Computed values

Q: What does HSE06 hybrid DFT give for a TaPt(100) slab [Pmma] (16.1 Å film)?
A: The calculated E_gap is 0.0 eV.
In experiments on bulk TaPt (phase not stated), the band gap is 0 eV (a metal, no gap).

Task: estimate the DFT (PBEsol) result for Hg_Na (site 2 of 2) in Na2CaSnBr6 [R3] (1 in 6).
Answer: net spin magnetisation per cell 1 μ_B

Task: estimate the r2SCAN meta-GGA result for V_Al (q = 0) in Y3CuAl3Ge2 [P31m] (27-atom cell).
Answer: mean density of states in a window of roughly ±0.4 eV centred on EF 0.413 states/eV per atom

Q: What does PET-OMAD-S (machine-learned potential) give for a Pt2CuIn4(10-11) slab [R-3m] (7.4 Å film)?
A: The surface energy σ is 0.8 J m-2.

Task: estimate the r2SCAN meta-GGA result for an Au5In2(100) slab [C2/c] (13.1 Å film) (remark: doubtful: it includes the strain energy of another functional's geometry).
Answer: surface energy σ 0.8 J m-2

Q: What does HSE06 hybrid DFT give for V_Ga (q = 0) (site 1 of 2) in InGa3P2As2 [Amm2] (32-atom cell)?
A: The calculated widest gap in the density of states around EF is 1.170 eV and the calculated energy gap between occupied and unoccupied states is 0.000 eV.

Task: estimate the HSE06 hybrid DFT result for a neutral Cu vacancy (site 2 of 4) in AuCu7Sn8 [P-3m1] (48-atom cell).
Answer: mean density of states in a window of roughly ±0.4 eV centred on EF 0.286 states/eV per atom

Q: What does SG4 give for S_N (site 1 of 2) in Ga5AlN2P4 [Cm] (1 in 6)?
A: The calculated widest gap in the density of states around EF is 0.430 eV and the calculated energy gap between occupied and unoccupied states is 0.000 eV.

Task: estimate the N12-SX result for the (100) surface of CaAlSiN3 [P21] (14.7 Å film).
Answer: IP 4.1 eV

Task: estimate the evGW0@r2SCAN result for Cl_F in Ag2H2OFI [P21] (1 in 4).
Answer: calculated widest gap in the density of states around EF 3.111 eV and calculated energy gap between occupied and unoccupied states 3.111 eV

Q: What does HISS give for a Pb4SnSe2Te3(010) slab [Imm2] (9.5 Å film)?
A: The calculated E_gap is 1.2 eV.

Task: estimate the HSE06 hybrid DFT result for the (010) surface of MgCdTe2 [Cm] (4.6 Å film).
Answer: IP 6.2 eV

Task: estimate the MACE-MPA-0 (machine-learned potential) result for WMo2Cr [F-43m].
Answer: G_Hill 118.3 GPa, Young's modulus E in the Hill approximation 316.7 GPa, elastic constant C11 545.4 GPa, elastic constant C12 217.5 GPa, elastic constant C44 94.85 GPa and isotropic Poisson ratio (VRH) 0.339

Task: estimate the r2SCAN meta-GGA result for the (100) surface of LuCuCoP2 [I-4m2] (7.5 Å film).
Answer: average distance from each atom to its closest neighbor 2.324 Å, film thickness (nucleus to nucleus) 6.030 Å and shortest nearest-neighbor distance 2.150 Å

Q: What does MACE-MPA-0 (machine-learned potential) give for As_Mn in L12 MnPt3 (1 in 8)?
A: The substitution energy E_sub is 1.5 eV.

Task: estimate the rMS-RPBEl result for Ti6Al3C2N [P6322].
Answer: V/N 14 Å³/atom

Q: What does DFT (PBEsol) give for ZnHgSSe [Cc]?
A: The mean interatomic distance between mercury and its 4 nearest neighbouring atoms is 2.601 Å and the mean interatomic distance between zinc and its 4 nearest neighbouring atoms is 2.386 Å.

Q: What does r2SCAN meta-GGA give for a MgScAu2(110) slab [Fm-3m] (7.0 Å film)?
A: The average distance from each atom to its closest neighbor is 2.803 Å, the film thickness (nucleus to nucleus) is 4.724 Å and the shortest nearest-neighbor distance is 2.759 Å.

Task: estimate the DFT (PBEsol) result for V_Sc (q = 0) (11-fold site) in Sc4N2Se3 [C2/m] (27-atom cell) (remark: doubtful).
Answer: net spin magnetisation per cell 0.915 μ_B

Q: What does DFT (PBEsol) give for BaPt2Ga2 [P4/nmm] (remark: without LO-TO splitting)?
A: The highest Γ-point phonon frequency is 196 cm-1.

Q: What does PET-OMat-S+D3(BJ) (machine-learned potential) give for Hf2SnS6 [P-31m]?
A: The V/N is 22 Å³/atom.

Q: What does DFT-LDA give for an atomically thin sheet of PbSnTe2 [Amm2] (2 layers) (remark: doubtful)?
A: The IP is 4.1 eV.

Q: What does r2SCAN meta-GGA give for a Zr3GaO(100) slab [Cmcm] (3.5 Å film)?
A: The mean density of states in a window of roughly ±0.2 eV centred on EF is 1.064 states/eV per atom.

Task: estimate the DFT (PBEsol) result for a RbSmC2O6(001) slab [C2/c] (13.3 Å film).
Answer: work function 5.4 eV